Compound	Symmetry	Theory	Average volume per atom [Å3/atom]
barium bismuth selenide Ba3Bi2Se6	C2/m, monoclinic	r²SCAN+rVV10	32.4